r2SCAN run on Pt [P63/mmc] finished: average interband dielectric loss factor ε″ over the 800–2500 nm band = 67
r2SCAN run on Au6Ag2Cu [C2/m] finished: average interband dielectric loss factor ε″ over the 800–2500 nm band = 19
r2SCAN run on V2Mn2Ga [I4mm] finished: average interband dielectric loss factor ε″ over the 800–2500 nm band = 20
r2SCAN run on Ga2Hf [Imma] finished: average interband dielectric loss factor ε″ over the 800–2500 nm band = 40
r2SCAN run on Mg2LaCaGe2 [P-3m1] finished: average interband dielectric loss factor ε″ over the 800–2500 nm band = 13
r2SCAN run on Ca2NiAl4Si2 [I4/mmm] finished: average interband dielectric loss factor ε″ over the 800–2500 nm band = 13
r2SCAN run on Al2Au2Th [P4/nmm] finished: average interband dielectric loss factor ε″ over the 800–2500 nm band = 27
r2SCAN run on Sc3Ru3GeP2 [P-62m] finished: average interband dielectric loss factor ε″ over the 800–2500 nm band = 13
r2SCAN run on Nb4Ru5In [P4/mmm] finished: average interband dielectric loss factor ε″ over the 800–2500 nm band = 39
r2SCAN run on Al8Ga2Hf [Immm] finished: average interband dielectric loss factor ε″ over the 800–2500 nm band = 70
r2SCAN run on IrMgLa2Sr [P4/mmm] finished: average interband dielectric loss factor ε″ over the 800–2500 nm band = 29
r2SCAN run on Ru2TmGe2 [I4/mmm] finished: average interband dielectric loss factor ε″ over the 800–2500 nm band = 22
r2SCAN run on Zn3IrMg2 [R-3m] finished: average interband dielectric loss factor ε″ over the 800–2500 nm band = 27
r2SCAN run on GaPtRuHf [I-4m2] finished: average interband dielectric loss factor ε″ over the 800–2500 nm band = 10
r2SCAN run on PtCaGeSi2 [I4mm] finished: average interband dielectric loss factor ε″ over the 800–2500 nm band = 41
r2SCAN run on Ru5PtAl6 [Immm] finished: average interband dielectric loss factor ε″ over the 800–2500 nm band = 11